1. monoclinic zirconia (P21/c, No. 14), hafnium-chlorine pair (Hf_{Zr}–Cl_{O}), charge 0, spin 1/2, on the O site with 3 Zr at a mean 2.09 Å, about C1 symmetry, nucleus: Zr with 7 O at 2.03 to 2.32 Å, 4.02 Å from the atom with the most spin: PBEsol on HSE06 geometries (remark: not checked against measurements) quadrupole coupling eQVzz/h of ⁹¹Zr -27.0 MHz